DFT results

SnSi4Ge5 in #8 (+2.4% strain along [001], no Poisson relaxation) was studied in HSE06, where its calculated min. direct gap equals 1.187 eV.